When Ni1 Pt1 Sr1 in Imma is calculated with HSE06, the volume per atom is 18.3 Å³/atom. We ran PBEsol on Al2 As1 In3 Sb4 in R3m (-1% biaxial strain in the (10-10) plane) and found that its calculated band gap Eg is 0.00 eV. When Ga1 Mg1 Sn1 Y1 in Pmmm is calculated with HSE06, the density of states within about 0.2 eV of the Fermi energy is 0.340 states/eV per atom and the Fermi velocity averaged over the Fermi surface is 7.538 10⁵ m/s. We ran r2SCAN on rhombohedral BaTiO3 in R3m (+1.6% biaxial strain in the (0001) plane) and found that its lowest zone-center optical phonon frequency (negative if imaginary) is 153.1 cm⁻¹. We ran MS2 on Ca1 Cl4 Cs1 Rb1 in I4mm (+2.4% biaxial strain in the (001) plane) and found that its energy relative to the unstrained structure is 5.714 meV/atom and its mean biaxial stress (tension positive) is 0.976 GPa. We ran B3PW91 on bromine(V) fluoride in Cmc21 and found that its calculated band gap Eg is 5.64 eV. When C1 Ga4 O4 in Cmc21 is calculated with r2SCAN, the highest Gamma-point phonon wavenumber of the calculated cell is 806.6 cm⁻¹. When Al1 In1 K2 O4 in P2/m (on the lattice of K2ScInO4) is calculated with r²SCANh, the calculated Eg^dir is 3.864 eV.